First-principles data

HSE06-D3(BJ)//r2SCAN+rVV10 run on bare (010) surface of β-Ga₂O₃, reaction Ga* + Htfac(g) → Ga(tfac)* + H* (on O) (tfac = trifluoroacetylacetonate) at a top Ga atom (originally bonded to 3 O), 1.37 nm² cell (remark: not checked against measurements; the surface is metastable, as it has a lower form) finished: reaction energy of the ligand's uptake = -3.20 eV